the reaction CH3OH* → CH3* + OH* on Ir(211) precovered with 1.6 hfac per nm² (1.82 nm² cell, hfac: hexafluoroacetylacetonate) was studied in harmonic transition-state theory on optB88-vdW//rev-vdW-DF2 (remark: the same calculation in rev-vdW-DF2 missed its lab check on clean surfaces' barriers; any barrier to entering the layer is left out), where its base-10 logarithm of the reaction probability per incident gas molecule at 300 °C, if not blocked by the layer equals -3.7.

Within harmonic transition-state theory on optB88-vdW//rev-vdW-DF2, the elementary step CH<sub>3</sub>OH* → CH<sub>3</sub>* + OH* over Mo(110) in the presence of 3.6 preadsorbed PF<sub>3</sub> species per nm² (1.12 nm² cell) (remark: the same calculation in rev-vdW-DF2 missed its lab check on clean surfaces' barriers; any barrier to entering the layer is left out) is found to have a base-10 logarithm of the reaction probability per incident gas molecule at 300 °C, if not blocked by the layer of -1.1.

Within harmonic transition-state theory on r2SCAN+rVV10//rev-vdW-DF2, the reaction chd* → cyclo[CH2CHCHCHCHCH]* + H* on Ru(0001) precovered with 2.0 CH2CHCHCH2 per nm² (1.02 nm² cell, chd: 1,3-cyclohexadiene) (remark: the same calculation in rev-vdW-DF2 missed its lab check on clean surfaces' barriers; the barrier may be too high, as the path starts above the reactants' lowest state; any barrier to entering the layer is left out; may be too fast, as any rise to the separated fragments isn't counted) is found to have a base-10 logarithm of the reaction probability per incident gas molecule at 300 °C, if not blocked by the layer of 0.0.

Within harmonic transition-state theory on rev-vdW-DF2, the dissociation of adsorbed NH<sub>3</sub> into adsorbed NH<sub>2</sub> and H on the Rh(211) surface precovered with 1.7 MeCp ligands per nm² (1.78 nm² cell) (remark: this method missed its lab check on clean surfaces' barriers; the layer has a lower arrangement that the search missed; any barrier to entering the layer is left out) is found to have a base-10 logarithm of the reaction probability per incident gas molecule at 300 °C, if not blocked by the layer of -2.1.